First-principles data

We ran MACE-MPA-0 (machine-learned potential) on orthorhombic AgCuHg2Na12O8 in Amm2 and found that its heat of formation is -1.11 eV per atom.